Computed values

With PBE, we obtain for WP (P-6m2) a density of states within about 0.2 eV of the Fermi energy of 0.399 states/eV per atom, an average Fermi velocity of 6.586 10⁵ m/s, a Voigt–Reuss–Hill shear modulus of 144.2 GPa, an aggregate Young's modulus Y (VRH) of 361.0 GPa, an elastic constant C11 of 370.4 GPa and an elastic constant C12 of 135.7 GPa.

Calculations on SbNbTe4 (P-6m2) (+2.4% uniaxial strain along [1-100]) with PBE+D3(BJ) yield an a of 3.732 angstrom, a cell length c of 14.09 angstrom, a volumetric mass density of 7.216 g/cm³, an average nearest-neighbor distance of 2.902 angstrom, a shortest Nb nearest-neighbour distance of 2.795 angstrom and a distance from niobium to the furthest atom in its first coordination sphere of 2.817 angstrom.

Calculations on HfZrO4 (P21/m) ((001) plane strained biaxially by -1.6%) with PBEsol yield an a of 5.071 angstrom, a lattice parameter b of 3.513 angstrom, a cell length c of 7.229 angstrom, a volumetric mass density of 8.605 g/cm³, an average nearest-neighbor distance of 2.065 angstrom and a shortest Zr nearest-neighbour distance of 2.065 angstrom.

Calculations on Li3SeS2 (P4/mmm) (at 15 GPa) with r2SCAN yield a density of states within about 0.2 eV of the Fermi energy of 0.227 states/eV per atom.

Calculations on Ti2PtCo (P4/mmm) with PBE (remark: doubtful) yield an average Fermi velocity of 3.038 10⁵ m/s.

Calculations on InAlSb2 (P-4m2) with GW (G0W0@LDA) yield a calculated energy band gap of 1.05 eV.

With PBE+D3(BJ), we obtain for SbVS4 (P-6m2) an a of 3.346 angstrom, a cell length c of 11.91 angstrom, a volumetric mass density of 4.328 g/cm³ and an average nearest-neighbor distance of 2.506 angstrom.

Calculations on Sn4STe3 (Pm) with MACE-MPA-0 (machine-learned potential) yield an average volume per atom of 31.9 Å³ per atom.

Calculations on Ba2LaSbO6 (Fm-3m) with MACE-MPA-0+D3(BJ) (machine-learned potential) yield an average volume per atom of 16.4 Å³ per atom.

With PBEsol, we obtain for Na2RuO3 (C2/m) a heat of formation of -1.38 eV/atom.

Calculations on trigonal Te (P3221) (+1.6% strain along the [11-20] axis, no transverse cell relaxation) with WC yield an E_strained − E_unstrained of 1.604 meV per atom and a stress along the uniaxial loading direction (positive for tension) of 1.037 GPa.

With MACE-MPA-0 (machine-learned potential), we obtain for YGaAlN3 (Cm) a Voigt–Reuss–Hill shear modulus of 64.81 GPa, an aggregate Young's modulus Y (VRH) of 169.8 GPa, a polycrystalline Poisson's ratio ν (Hill average) of 0.310, a longitudinal wave speed c_L in a polycrystal of 6.979 km/s, a transverse elastic wave velocity in the polycrystal of 3.661 km/s and a Debye temperature Θ_D from the average sound velocity of 518.1 K.

Calculations on Cd2ZnSeTe2 (P3m1) with r²SCAN+rVV10 yield a CBM effective mass of 0.09 m_0.

Calculations on Si5Ge3 (P-43m) (-2.25% uniaxial strain along [110]) with SevenNet-0 (machine-learned potential) yield a lowest ω_opt(Γ) (< 0 if imaginary) of 118.0 cm^-1.

With PBE, we obtain for TiSiO4 (P21) a heat of formation of -2.83 eV/atom.

Calculations on KYSn2O6 (P4/mmm) with WC yield a hole eff. mass (directional harmonic avg.) of 1.769 m_0.